- sodium iridium antimonide NaIr4Sb12 in Im-3: G0W0@r2SCAN lifetime of electrons at 2 eV by G0W0 8.4 fs, inelastic mean free path of electrons at 2 eV by G0W0 3.3 nm, inelastic mean free path of electrons at 5 eV by G0W0 1.2 nm, lifetime of holes at 2 eV by G0W0 12.9 fs, inelastic mean free path of holes at 2 eV by G0W0 3.5 nm
- Ba5SbI4 in I4/m: G0W0@r2SCAN lifetime of electrons at 2 eV by G0W0 2.6 fs, inelastic mean free path of electrons at 2 eV by G0W0 0.96 nm, inelastic mean free path of electrons at 5 eV by G0W0 0.3 nm, lifetime of holes at 2 eV by G0W0 9.5 fs, inelastic mean free path of holes at 2 eV by G0W0 1.3 nm
- scandium indium sulfide Sc2InS in R-3m: G0W0@r2SCAN lifetime of electrons at 2 eV by G0W0 4.88 fs, inelastic mean free path of electrons at 2 eV by G0W0 1.3 nm, inelastic mean free path of electrons at 5 eV by G0W0 0.6 nm, lifetime of holes at 2 eV by G0W0 3.8 fs, inelastic mean free path of holes at 2 eV by G0W0 1.7 nm
- intermetallic Sc3MgNi4 in R-3m: G0W0@r2SCAN lifetime of electrons at 2 eV by G0W0 6.7 fs, inelastic mean free path of electrons at 2 eV by G0W0 1.3 nm, inelastic mean free path of electrons at 5 eV by G0W0 0.5 nm, lifetime of holes at 2 eV by G0W0 4.9 fs, inelastic mean free path of holes at 2 eV by G0W0 0.5 nm
- indium tantalum selenide InTa2Se4 in Imm2: G0W0@r2SCAN lifetime of electrons at 2 eV by G0W0 9.2 fs, inelastic mean free path of electrons at 2 eV by G0W0 3.1 nm, inelastic mean free path of electrons at 5 eV by G0W0 0.8 nm, lifetime of holes at 2 eV by G0W0 6.8 fs, inelastic mean free path of holes at 2 eV by G0W0 2.01 nm
- intermetallic SrCoGa4 in Pmma: G0W0@r2SCAN lifetime of electrons at 2 eV by G0W0 10.4 fs, inelastic mean free path of electrons at 2 eV by G0W0 5.2 nm, inelastic mean free path of electrons at 5 eV by G0W0 1.28 nm, lifetime of holes at 2 eV by G0W0 4.1 fs, inelastic mean free path of holes at 2 eV by G0W0 0.8 nm
- intermetallic La2IrGa in P21/m: G0W0@r2SCAN lifetime of electrons at 2 eV by G0W0 8.5 fs, inelastic mean free path of electrons at 2 eV by G0W0 1.1 nm, inelastic mean free path of electrons at 5 eV by G0W0 0.4 nm, lifetime of holes at 2 eV by G0W0 6.8 fs, inelastic mean free path of holes at 2 eV by G0W0 0.88 nm
- intermetallic Mo4Ni3 in P6/mmm: G0W0@r2SCAN lifetime of electrons at 2 eV by G0W0 5.3 fs, inelastic mean free path of electrons at 2 eV by G0W0 2.4 nm, inelastic mean free path of electrons at 5 eV by G0W0 1.0 nm, lifetime of holes at 2 eV by G0W0 4.5 fs, inelastic mean free path of holes at 2 eV by G0W0 0.9 nm
- Y2AsS in R-3m: G0W0@r2SCAN lifetime of electrons at 2 eV by G0W0 6.1 fs, inelastic mean free path of electrons at 2 eV by G0W0 4.2 nm, inelastic mean free path of electrons at 5 eV by G0W0 1.0 nm, lifetime of holes at 2 eV by G0W0 26.2 fs, inelastic mean free path of holes at 2 eV by G0W0 8.4 nm
- Y5AsS4 in Immm: G0W0@r2SCAN lifetime of electrons at 2 eV by G0W0 5.6 fs, inelastic mean free path of electrons at 2 eV by G0W0 3.6 nm, inelastic mean free path of electrons at 5 eV by G0W0 0.8 nm, lifetime of holes at 2 eV by G0W0 5.2 fs, inelastic mean free path of holes at 2 eV by G0W0 2.63 nm
- yttrium aluminum nitride Y3AlN in Pm-3m: G0W0@r2SCAN lifetime of electrons at 2 eV by G0W0 3.9 fs, inelastic mean free path of electrons at 2 eV by G0W0 1.1 nm, inelastic mean free path of electrons at 5 eV by G0W0 0.5 nm, lifetime of holes at 2 eV by G0W0 5.4 fs, inelastic mean free path of holes at 2 eV by G0W0 2.0 nm
- Li4CdIn3 in P-4m2: G0W0@r2SCAN lifetime of electrons at 2 eV by G0W0 20.6 fs, inelastic mean free path of electrons at 2 eV by G0W0 14.0 nm, inelastic mean free path of electrons at 5 eV by G0W0 2.6 nm, lifetime of holes at 2 eV by G0W0 7.2 fs, inelastic mean free path of holes at 2 eV by G0W0 5.3 nm
- magnesium palladium silicide MgPd2Si in Pnma, start: r²SCAN: G0W0@r2SCAN lifetime of electrons at 2 eV by G0W0 8.8 fs, inelastic mean free path of electrons at 2 eV by G0W0 4.9 nm, lifetime of holes at 2 eV by G0W0 10.0 fs, inelastic mean free path of holes at 2 eV by G0W0 2.23 nm, inelastic mean free path of electrons at 5 eV by G0W0 1.6 nm
- filled skutterudite SrRu4Sb12: G0W0@r2SCAN lifetime of electrons at 2 eV by G0W0 13.9 fs, inelastic mean free path of electrons at 2 eV by G0W0 3.3 nm, inelastic mean free path of electrons at 5 eV by G0W0 1.8 nm, lifetime of holes at 2 eV by G0W0 4.0 fs, inelastic mean free path of holes at 2 eV by G0W0 1.2 nm
- intermetallic CaGa4 in I4/mmm: G0W0@r2SCAN lifetime of electrons at 2 eV by G0W0 16.0 fs, inelastic mean free path of electrons at 2 eV by G0W0 11.8 nm, inelastic mean free path of electrons at 5 eV by G0W0 1.3 nm, lifetime of holes at 2 eV by G0W0 14.8 fs, inelastic mean free path of holes at 2 eV by G0W0 11.7 nm
- Mg3TaIr4 in P4/mmm: G0W0@r2SCAN lifetime of electrons at 2 eV by G0W0 16.9 fs, inelastic mean free path of electrons at 2 eV by G0W0 7.6 nm, inelastic mean free path of electrons at 5 eV by G0W0 2.1 nm, lifetime of holes at 2 eV by G0W0 11.9 fs, inelastic mean free path of holes at 2 eV by G0W0 3.5 nm
- MnP-type ZrTe in Pnma: G0W0@r2SCAN lifetime of electrons at 2 eV by G0W0 5.0 fs, inelastic mean free path of electrons at 2 eV by G0W0 1.4 nm, inelastic mean free path of electrons at 5 eV by G0W0 0.6 nm, lifetime of holes at 2 eV by G0W0 6.4 fs, inelastic mean free path of holes at 2 eV by G0W0 2.91 nm
- Hf4PdAg in P4/mmm: G0W0@r2SCAN lifetime of electrons at 2 eV by G0W0 6.8 fs, inelastic mean free path of electrons at 2 eV by G0W0 2.0 nm, inelastic mean free path of electrons at 5 eV by G0W0 0.5 nm, lifetime of holes at 2 eV by G0W0 3.6 fs, inelastic mean free path of holes at 2 eV by G0W0 1.3 nm
- strontium zinc germanide Sr2Zn3Ge in Pmm2: G0W0@r2SCAN lifetime of electrons at 2 eV by G0W0 3.6 fs, inelastic mean free path of electrons at 2 eV by G0W0 2.1 nm, inelastic mean free path of electrons at 5 eV by G0W0 1.0 nm, lifetime of holes at 2 eV by G0W0 2.1 fs, inelastic mean free path of holes at 2 eV by G0W0 1.1 nm
- zirconium niobium carbide Zr4NbC5 in R-3m, start: r²SCAN: G0W0@r2SCAN lifetime of electrons at 2 eV by G0W0 9.5 fs, inelastic mean free path of electrons at 2 eV by G0W0 4.8 nm, lifetime of holes at 2 eV by G0W0 13.8 fs, inelastic mean free path of holes at 2 eV by G0W0 5.6 nm, inelastic mean free path of electrons at 5 eV by G0W0 1.2 nm
- molybdenum indium nitride Mo2InN in P63/mmc: G0W0@r2SCAN lifetime of electrons at 2 eV by G0W0 5.2 fs, inelastic mean free path of electrons at 2 eV by G0W0 1.6 nm, inelastic mean free path of electrons at 5 eV by G0W0 0.9 nm, lifetime of holes at 2 eV by G0W0 5.8 fs, inelastic mean free path of holes at 2 eV by G0W0 2.2 nm
- BaCd in Cmcm, start: r²SCAN: G0W0@r2SCAN lifetime of electrons at 2 eV by G0W0 2.33 fs, inelastic mean free path of electrons at 2 eV by G0W0 1.1 nm, lifetime of holes at 2 eV by G0W0 1.8 fs, inelastic mean free path of holes at 2 eV by G0W0 0.8 nm, inelastic mean free path of electrons at 5 eV by G0W0 0.5 nm
- ThFe2Al10 in Cmcm: G0W0@r2SCAN lifetime of electrons at 2 eV by G0W0 9.9 fs, inelastic mean free path of electrons at 2 eV by G0W0 2.6 nm, inelastic mean free path of electrons at 5 eV by G0W0 0.6 nm, lifetime of holes at 2 eV by G0W0 5.8 fs, inelastic mean free path of holes at 2 eV by G0W0 1.01 nm
- Zr2BS in R-3m: G0W0@r2SCAN lifetime of electrons at 2 eV by G0W0 9.1 fs, inelastic mean free path of electrons at 2 eV by G0W0 4.6 nm, inelastic mean free path of electrons at 5 eV by G0W0 0.9 nm, lifetime of holes at 2 eV by G0W0 6.9 fs, inelastic mean free path of holes at 2 eV by G0W0 1.6 nm
- shandite-type Rh3In2S2: G0W0@r2SCAN lifetime of electrons at 2 eV by G0W0 5.2 fs, inelastic mean free path of electrons at 2 eV by G0W0 2.3 nm, inelastic mean free path of electrons at 5 eV by G0W0 1.29 nm, lifetime of holes at 2 eV by G0W0 3.1 fs, inelastic mean free path of holes at 2 eV by G0W0 0.7 nm
- Zr5Si3N in P63/mcm: G0W0@r2SCAN lifetime of electrons at 2 eV by G0W0 8.1 fs, inelastic mean free path of electrons at 2 eV by G0W0 2.9 nm, inelastic mean free path of electrons at 5 eV by G0W0 0.5 nm, lifetime of holes at 2 eV by G0W0 6.9 fs, inelastic mean free path of holes at 2 eV by G0W0 1.3 nm
- gold niobium selenide AuNb2Se6 in C2/m: G0W0@r2SCAN lifetime of electrons at 2 eV by G0W0 4.8 fs, inelastic mean free path of electrons at 2 eV by G0W0 0.9 nm, inelastic mean free path of electrons at 5 eV by G0W0 0.6 nm, lifetime of holes at 2 eV by G0W0 7.0 fs, inelastic mean free path of holes at 2 eV by G0W0 1.7 nm
- Nb3Ni2Si in Fd-3m: G0W0@r2SCAN lifetime of electrons at 2 eV by G0W0 4.7 fs, inelastic mean free path of electrons at 2 eV by G0W0 1.1 nm, inelastic mean free path of electrons at 5 eV by G0W0 0.4 nm, lifetime of holes at 2 eV by G0W0 4.5 fs, inelastic mean free path of holes at 2 eV by G0W0 0.4 nm
- CuZr2S4 in Fd-3m: G0W0@r2SCAN lifetime of electrons at 2 eV by G0W0 1.8 fs, inelastic mean free path of electrons at 2 eV by G0W0 0.5 nm, inelastic mean free path of electrons at 5 eV by G0W0 0.85 nm, lifetime of holes at 2 eV by G0W0 11.7 fs, inelastic mean free path of holes at 2 eV by G0W0 1.6 nm
- lithium zirconium arsenide LiZrAs in P4/nmm: G0W0@r2SCAN lifetime of electrons at 2 eV by G0W0 4.6 fs, inelastic mean free path of electrons at 2 eV by G0W0 2.2 nm, inelastic mean free path of electrons at 5 eV by G0W0 0.7 nm, lifetime of holes at 2 eV by G0W0 7.8 fs, inelastic mean free path of holes at 2 eV by G0W0 2.16 nm
- Hf3SiC in Cmcm: G0W0@r2SCAN lifetime of electrons at 2 eV by G0W0 7.1 fs, inelastic mean free path of electrons at 2 eV by G0W0 2.7 nm, inelastic mean free path of electrons at 5 eV by G0W0 0.7 nm, lifetime of holes at 2 eV by G0W0 7.1 fs, inelastic mean free path of holes at 2 eV by G0W0 1.7 nm
- rhenium nitride Re2N in P63/mmc: G0W0@r2SCAN lifetime of electrons at 2 eV by G0W0 7.4 fs, inelastic mean free path of electrons at 2 eV by G0W0 2.6 nm, inelastic mean free path of electrons at 5 eV by G0W0 1.2 nm, lifetime of holes at 2 eV by G0W0 14.4 fs, inelastic mean free path of holes at 2 eV by G0W0 6.89 nm